Zr3HfO8 (P-4m2) | MACE-MPA-0+D3(BJ) (machine-learned potential) | formation energy -3.61 eV/atom
ordered In₀.₈Al₀.₂N (R3m, #160) | PET-OMAD-S (machine-learned potential) | formation energy -0.23 eV/atom
GaAlNAs (P3m1) | PBEsol | formation energy -0.36 eV/atom
PbSn4Te5 (I4/mmm) | rSCAN | formation energy -0.31 eV/atom
SnZnTe₂ (R3̄m, #166) | PBEsol+D3(BJ) (remark: doubtful: it includes the strain energy of another functional's geometry) | formation energy -0.22 eV/atom
rutile TeO₂ | MS2 (remark: doubtful: it includes the strain energy of another functional's geometry) | formation energy -0.92 eV/atom; vs expt.: TeO2 (P41212): formation enthalpy -322.6 kJ/mol, or -1.115 eV/atom (298 K)
TiPtSi (F222, #22) | revPBE | formation energy -0.58 eV/atom
MgSnO₂ (P4mm, #99) | PBE (remark: doubtful: it includes the strain energy of another functional's geometry) | formation energy -1.73 eV/atom
PbSiC2 (R3m) | BLYP | formation energy 0.82 eV/atom
CdZn2S2Se (Imm2) | PBEsol | formation energy -0.69 eV/atom
NaBiOTe (P4/nmm, #129) | PBE+D4 | formation energy -0.77 eV/atom
A15 Cr₃Pt, optimized from Pm-3n | PBEsol | formation energy -0.03 eV/atom